## Ca2In3Si2 (C2/m)
r²SCAN results
colour CIELAB (L*): 82
colour CIELAB (a*): 0.00
colour CIELAB (b*): 0.00
colour CIELAB (C*): 0.00

## LaRhSn$_{3}$ (#10)
r²SCAN results
colour CIELAB (L*): 73
colour CIELAB (a*): 2
colour CIELAB (b*): 2
colour CIELAB (C*): 2

## Mg$_{14}$NiGa (#38)
r²SCAN results
colour CIELAB (L*): 94
colour CIELAB (a*): 0.00
colour CIELAB (b*): -1
colour CIELAB (C*): 1

## Sc5IrZn4 (P4/mmm)
r²SCAN results
colour CIELAB (L*): 74
colour CIELAB (a*): 1
colour CIELAB (b*): 4
colour CIELAB (C*): 4

## CuZn$_{3}$Al$_{12}$ (#123)
r²SCAN results
colour CIELAB (L*): 93
colour CIELAB (a*): -2
colour CIELAB (b*): -2
colour CIELAB (C*): 3

## Ti3BiN (Cmcm)
r²SCAN results
colour CIELAB (L*): 75
colour CIELAB (a*): 1
colour CIELAB (b*): -1
colour CIELAB (C*): 2

## PdInGa$_{3}$ (#11)
r²SCAN results
colour CIELAB (L*): 90
colour CIELAB (a*): -1
colour CIELAB (b*): 0.00
colour CIELAB (C*): 1

## LaPd$_{2}$BiAs (#129)
r²SCAN results
colour CIELAB (L*): 75
colour CIELAB (a*): -4
colour CIELAB (b*): 3
colour CIELAB (C*): 5

## Mg$_{2}$Ag$_{5}$Zn$_{2}$ (#187)
r²SCAN results
colour CIELAB (L*): 91
colour CIELAB (a*): -1
colour CIELAB (b*): 9
colour CIELAB (C*): 9

## Ba$_{2}$YPtO$_{6}$ (#225)
r²SCAN results
colour CIELAB (L*): 39
colour CIELAB (a*): -2
colour CIELAB (b*): -5
colour CIELAB (C*): 6

## Ba$_{3}$Pt$_{3}$Zn (#63)
r²SCAN results
colour CIELAB (L*): 71
colour CIELAB (a*): -4
colour CIELAB (b*): 2
colour CIELAB (C*): 5

## Hf$_{2}$Cr$_{3}$Si (#194)
r²SCAN results
colour CIELAB (L*): 81
colour CIELAB (a*): -1
colour CIELAB (b*): 4
colour CIELAB (C*): 4

## La2Ir5AlB2 (P4/mbm)
r²SCAN results
colour CIELAB (L*): 74
colour CIELAB (a*): -1
colour CIELAB (b*): 3
colour CIELAB (C*): 3

## ordered LaRh$_{2}$Sn$_{1.5}$Ge$_{0.5}$ (#115)
r²SCAN results
colour CIELAB (L*): 75
colour CIELAB (a*): -3
colour CIELAB (b*): 3
colour CIELAB (C*): 5

## ScPt$_{6}$Al (#123)
r²SCAN results
colour CIELAB (L*): 80
colour CIELAB (a*): 3
colour CIELAB (b*): -6
colour CIELAB (C*): 7

## SrPd$_{4}$Sn$_{12}$ (#204)
r²SCAN results
colour CIELAB (L*): 85
colour CIELAB (a*): -3
colour CIELAB (b*): 1
colour CIELAB (C*): 3

## C36 NbZn$_{2}$
r²SCAN results
colour CIELAB (L*): 78
colour CIELAB (a*): 0.00
colour CIELAB (b*): 4
colour CIELAB (C*): 4

## Ti$_{3}$TaC$_{4}$ (#65)
r²SCAN results
colour CIELAB (L*): 72
colour CIELAB (a*): -2
colour CIELAB (b*): -2
colour CIELAB (C*): 2

## Mg$_{7}$In$_{3}$ (#12)
r²SCAN results
colour CIELAB (L*): 94
colour CIELAB (a*): 0.00
colour CIELAB (b*): 1
colour CIELAB (C*): 1

## Sc$_{2}$Mg$_{2}$Rh (#139)
r²SCAN results
colour CIELAB (L*): 79
colour CIELAB (a*): 3
colour CIELAB (b*): 4
colour CIELAB (C*): 5

## Ta$_{3}$Ga (#82)
r²SCAN results
colour CIELAB (L*): 78
colour CIELAB (a*): 1
colour CIELAB (b*): 3
colour CIELAB (C*): 3

## Ni$_{3}$InGe$_{2}$ (#191)
r²SCAN results
colour CIELAB (L*): 80
colour CIELAB (a*): -1
colour CIELAB (b*): 21
colour CIELAB (C*): 21

## Cu$_{3}$V$_{4}$S$_{8}$ (#8)
r²SCAN results
colour CIELAB (L*): 66
colour CIELAB (a*): -1
colour CIELAB (b*): 6
colour CIELAB (C*): 6

## La$_{3}$ZnSn (#12)
r²SCAN results
colour CIELAB (L*): 80
colour CIELAB (a*): -1
colour CIELAB (b*): 2
colour CIELAB (C*): 2